Computed values

W incorporated on the Ga sublattice in wurtzite gallium mononitride in P63mc (total spin moment of 1 μB in the +2 charge state and 2 μB in the +1 charge state) was studied in HSE, where its mass-weighted displacement ΔQ between the charge states (+2/+1) equals 1.31 amu^½ Å and its largest displacement of an atom between the charge states (+2/+1) equals 0.09 Å.
Within HISS, a silicon divacancy in 4H-carborundum (Si(h) and Si(k) sites, total magnetization 6 μ_B (q = -2) and 5 μ_B (q = -3), metastable structure at both q = -2 and q = -3) (remark: the same atoms are lower as another defect; the pair isn't bound at some charges) is found to have a mass-weighted displacement ΔQ between the charge states (-2/-3) of 0.80 amu^½ Å and a largest displacement of an atom between the charge states (-2/-3) of 0.06 Å.
Within HISS, Y incorporated on the Hf sublattice in monoclinic hafnium(IV) oxide (total spin moment of 1 μB in the 0 charge state and 0 μB in the -1 charge state) (remark: the same atoms are lower as another defect) is found to have a mass-weighted displacement ΔQ between the charge states (0/-1) of 3.68 amu^½ Å and a largest displacement of an atom between the charge states (0/-1) of 0.18 Å.
Rh incorporated on the Si sublattice in beta-trisilicon tetranitride (total magnetic moment 3 μB for q = -2 and 2 μB for q = -3, metastable configuration at q = -3) was studied in HSE (remark: one charge is never the lowest (negative U)), where its mass-weighted displacement ΔQ between the charge states (-2/-3) equals 5.27 amu^½ Å and its largest displacement of an atom between the charge states (-2/-3) equals 0.57 Å.
An In substitutional in diamond cubic elemental silicon (total spin moment of 1 μB in the 0 charge state and 0 μB in the -1 charge state) was studied in DD-r²SCAN (remark: depends on the cell's size), where its mass-weighted displacement ΔQ between the charge states (0/-1) equals 0.57 amu^½ Å and its largest displacement of an atom between the charge states (0/-1) equals 0.03 Å.
Within HISS, P incorporated on the O sublattice in alpha-quartz silicon(IV) oxide in P3221 (total spin moment of 0 μB in the +5 charge state and 1 μB in the +4 charge state) (remark: it has rearranged away from the named sites; an unsure charge correction) is found to have a mass-weighted displacement ΔQ between the charge states (+5/+4) of 6.00 amu^½ Å and a largest displacement of an atom between the charge states (+5/+4) of 0.64 Å.
C on N's site in wurtzite AlN in P63mc (net spin 1 μB at charge +4 and 0 μB at charge +3) was studied in r²SCAN (remark: it has rearranged away from the named sites; one charge is never the lowest (negative U); the spin is unsure; an unsure charge correction; one charge would lose its carrier to a band), where its mass-weighted displacement ΔQ between the charge states (+4/+3) equals 2.67 amu^½ Å and its largest displacement of an atom between the charge states (+4/+3) equals 0.37 Å.